DFT results

## ScAgZnAl(110) slab (F-43m, No. 216), 9.1 Å thick film
r²SCAN+SOC results
work function Φ: 4.23 eV

## LaGa2Ge2 (P-3m1), (11-20) surface, 8.8 Å film
r2SCAN results
work function Φ: 3.71 eV

## ZrIn₃, (100) surface slab, approx. thickness 11 Å, Pb instead of the outermost In
HSE06 results
work function Φ: 3.83 eV

## ZrAu₂Al₂(100) slab (P4/nmm, No. 129), 4.1 Å thick film
v2-sregTM results
work function Φ: 4.27 eV

## TaAu (P4/mmm), (110) surface, 12.2 Å film
rMS-RPBEl results
work function Φ: 4.23 eV

## Hf4AuSnN2 (P-6m2), (11-20) surface, 8.1 Å film
r²SCAN+SOC results
work function Φ: 3.65 eV

## Sc₅In₂Al(100) slab (I4/mmm, No. 139), 6.7 Å thick film
HSE06 results
work function Φ: 3.40 eV

## ScTi₂Ga₄(101) slab (I4/mmm, No. 139), 8.3 Å thick film
r2SCAN results
work function Φ: 4.54 eV

## RhAuCuZn (F-43m), (110) surface, 8.5 Å film
r2SCAN results
work function Φ: 4.84 eV

## MnFe₃PtNi₃(010) slab (Imm2, No. 44), 9.0 Å thick film
HISS results
work function Φ: 4.13 eV

## Ag₂Zn₈Ga(100) slab (C2/m, No. 12), 20.1 Å thick film
HSE12 results
remark: doubtful
work function Φ: 4.12 eV

## Ta₅Mo₄(100) slab (I4/mmm, No. 139), 9.6 Å thick film
r2SCAN results
work function Φ: 4.01 eV

## ZrAuIn, (10-10) surface slab, film thickness ~12 Å, plane indexed on the ordered lattice, Ag replacing the outermost Au atoms
r2SCAN results
work function Φ: 3.92 eV

## Pt₄CuSn(100) slab (C2/m, No. 12), 8.8 Å thick film
r²SCAN+D3(BJ) results
work function Φ: 5.11 eV

## WRh8, (110) film, about 11 Å thick ({100} on the underlying cubic axes), with Co for the outermost Rh
r2SCAN results
work function Φ: 4.14 eV

## Zr₄CoNi(100) slab (I422, No. 97), 6.3 Å thick film
v2-sregTM results
work function Φ: 3.08 eV

## UCuGa(10-10) slab (P6₃/mmc, No. 194), 15.8 Å thick film
LDA results
work function Φ: 4.83 eV

## RbSb2 (C2/m), (110) surface, 15.9 Å film
LDA results
work function Φ: 4.04 eV

## Y₄Ag₃Zn(110) slab (P4/mmm, No. 123), 12.6 Å thick film
r2SCAN results
work function Φ: 3.38 eV

## V2W5, (001) film, about 14 Å thick ({310} on the underlying cubic axes)
HSE06 results
work function Φ: 3.90 eV

## CaCdPb(10-10) slab (P-62m, No. 189), 13.3 Å thick film
PBEsol results
work function Φ: 3.24 eV

## AuAg (Pmma), (001) surface, 10.0 Å film
PBEsol results
work function Φ: 5.06 eV

## Pd3Sb2 (Ibam), (010) surface, 5.4 Å film
HSEsol results
work function Φ: 4.35 eV

## SrNi2Ga2 (P4/nmm), (100) surface, 4.2 Å film
HSE06 results
work function Φ: 2.34 eV